Simulation summary

crystal & symmetry & case & theory & remark & result \\
\hline
amorphous In-Ga-Zn oxide (In:Ga:Zn = 1:1:2) & - & O atom (bonded to 2 In and 1 Zn; 3.87 Å from the defect) at interstitial H (charge +1; as a hydroxyl; nearest metals Ga at 2.5 Å, Zn at 2.6 Å, Zn at 2.6 Å, Ga at 2.7 Å and In at 2.7 Å) & LAK on r2SCAN geometries & such values missed their lab check; a learned potential made the glass & ¹⁷O NMR quadrupolar coupling parameter C_Q 5.00 MHz \\
beta-N₄Si₃ & P6₃/m, No. 176 & point defect Taᵢ & DD-RSH-CAM & a lower state may be missing; this method missed its lab check & minimum stable charge q_min -1 e \\
bare RuAl(110) surface & - & surface Ru atom (bonded to H, 6 Al and 4 Ru, and to Si of the adsorbate; 0.1 Å above the adsorbate-free surface's top heavy atom) beside reacted SiHMe3 (split into C2H6Si (on Ru), H (on Ru) and CH3 (on Ru)), 1.00 nm⁻² coverage & r2SCAN ΔSCF on r2SCAN+rVV10 geometries & its lab check passed, but had no case like this; its calibration, in a metal, may not carry over; other products may be lower & Ru 3d5/2 core-level binding energy relative to EF (calibrated against one experimental peak) 279.07 eV \\
regular Si atom (as a self-trapping site) near the interface of monoclinic HfO2(001) on amorphous SiO2 & - & 4-coordinated site (all O) in amorphous SiO₂, 0.6 Å away from interface 1 & HSE06 & one site in one model; includes a wider rearrangement of the stack; this method missed its lab check & (0/-2) charge transition level above the VBM of monoclinic HfO₂ 5.21 eV; (0/-2) charge transition level below the CBM of monoclinic HfO₂ 0.47 eV; Et − Ev (0/-2), a-SiO₂ 5.76 eV; separation between the amorphous SiO₂ conduction-band edge and the 0/-2 trap level, EC − Et 1.71 eV \\
CoSi & P2₁3, No. 198 & freestanding 0.88 nm (100) film, 16 atomic layers, both surfaces Co/Si-terminated and cleaved 0.87 Å above the next Co/Si layer & RPBE on rescaled r2SCAN geometries & this method missed its lab check on elements' work functions & workfunction ϕ 4.46 eV \\
SiCl4 adsorbed on bare Al(111) & - & coverage 0.91 per nm², intact & RPA@PBEsol//r2SCAN+rVV10 & not checked against measurements; at best metastable, as a reacted form is lower in r2SCAN+rVV10 & ΔE_ads (negative means binding) -0.26 eV \\
Zn–Ta pair (neutral atoms, isolated) & - & lowest-lying state found, central collision (b = 0), energy in the centre-of-mass frame & scalar-relativistic PBE0 & not checked against measurements; lacks spin-orbit coupling, which matters here & minimum approach distance at an energy of 1 eV 2.119 Å; minimum approach distance at an energy of 3 eV 1.926 Å; minimum approach distance at an energy of 10 eV 1.646 Å; minimum approach distance at an energy of 30 eV 1.374 Å; minimum approach distance at an energy of 100 eV 1.098 Å \\
reaction Rh(cod)(Cp)* → Rh(cyclo[CCHCHCHCH])(cod)* + H* on Rh(111) precovered with 1.3 (Cp) per nm² & - & 1.57 nm² cell, cod: 1,5-cyclooctadiene & RPBE//rev-vdW-DF2 & the reactant is unbound in this method, so this means little & activation energy from the adsorbed reactant 0.40 eV \\
Br-precovered Mo(110) (5.3 Br per nm²) with adsorbed N₂H₄ & - & in-plane cell area 1.12 nm² & optB88-vdW//rev-vdW-DF2 & the same calculation in rev-vdW-DF2 missed its lab check on clean surfaces; the layer rearranges into a higher form than its reference, and a lower one may exist & binding energy to the surface (negative if bound) -1.40 eV; change in adsorbate binding energy from the clean surface (positive = weakened, negative = strengthened) 0.32 eV \\
gaseous TiHCl & - & name: chlorohydridotitanium & ωB97M-V//ωB97X-D3(BJ) & not checked against measurements; a ground state's spin is unsure & EA (adiabatic) 0.91 eV; anion VDE 1.05 eV \\
a-SiO₂ with a surface OH coverage of 4.1 per nm² & - & reaction O-H* + Si(OH)(OtBu)3 → O-Si(OtBu)3* + H2O (Si(OH)(OtBu)3 = tris(tert-butoxy)(hydroxy)silane), supercell area 1.45 nm², p_gas = 10 Pa & transition-state theory on r2SCAN+rVV10 & this method missed its lab check on sticking probabilities; one patch of a glass that a learned potential made; the slab has a lower form; with estimated vibrations & log10 of net reaction events per site per second at 150 °C, disregarding competing reactions -6.1; log10 of net reaction events per site per second at 250 °C, disregarding competing reactions -4.2; log10 of net reaction events per site per second at 350 °C, disregarding competing reactions -4.0; log10 of net reaction events per site per second at 450 °C, disregarding competing reactions -3.9 \\
CH₃CH(CH₃)CH₃* dissociation to CH₃CH(CH₂)CH₃* + H* on the CoAl(110) surface exposing both Al and Co & - & - & RPBE//rev-vdW-DF2 & - & ETS − E(gas-phase reactant) 1.10 eV \\